Within r2SCAN+rVV10, a C atom (in a molecule with no bond to the surface; bonded to O and 2 C; one of 2 alike) of intact adsorbed hexafluoroacetylacetone (enol) on amorphous SiO2 with 4.1 OH per nm² (coverage 0.69 per nm²) (remark: one small patch, and a learned potential made the glass; the surface is metastable, as it has a lower form) is found to have a r(C-O) of 1.30 angstrom, a C-C bond length (min) of 1.37 angstrom, a d_max(C–C) of 1.52 angstrom and a height above the topmost non-hydrogen atom of the adsorbate-free surface of 1.4 angstrom.